Crystal & Functional & Remark & Result \\
\hline
niobium-doped MoTe2 with a dopant concentration of 10^18.5 cm⁻³, grown at 650 °C and anion share 0.3 & VASP (PBEsol) & an upper limit & decimal logarithm of the compensation charge density in cm⁻³ 12 \\
Ga15In21N36:Cd (thickness 700 nm, background doping 1e17 cm⁻³) & drift-diffusion with HSE06 capture coefficients and PBE+U band edges corrected to HSE06 & - & photovoltaic efficiency 24.6 % \\
aragonite-type barium carbonate & HSE & - & calculated electronic band gap 6.28 eV \\
Sc3Si5 on silicon doped at 3 × 10²⁰ cm⁻³ with aluminum occupying 1/3 of the sites in plane 1 & our DFT code (LDA) & - & Schottky barrier to the conduction band 0.225 eV; ideal work of adhesion 2.92 J m-2; depth of the Fermi level in the slab's own bands 0.00 eV; log10 of ρc for the p-type contact -8.90 Ω cm² \\